{"formula": "AuK4I2Cl", "sg": "P2/m, no. 10", "xc": "DFT-PBEsol", "formation enthalpy [eV/atom]": -1.30}
{"formula": "BiSr4TeSBr", "sg": "I-4m2, no. 119", "xc": "DFT-r2SCAN", "density [g/cm^3]": 4.761, "mean distance to the closest neighbouring atom [Å]": 3.162, "unit cell dimension a [Å]": 6.530, "lattice parameter c [Å]": 13.07, "⟨d⟩ from the Sr site to its 6 NNs [Å]": 3.269}